{"formula": "rhombohedral Sr2Ir3Rh", "sg": "R-3m, #166", "case": "Va(Ir)[0] defect, vs. pure elements, 24 atoms/cell", "xc": "r²SCAN", "energy of formation [eV]": 1.3}
{"formula": "In6AlAs6Sb", "sg": "R3m", "case": "neutral As-on-In antisite (site 3 of 6), 42-atom cell, from the pure elements", "xc": "r²SCAN+rVV10", "remark": "doubtful: it includes the strain energy of another functional's geometry", "energy of formation [eV]": 1.3}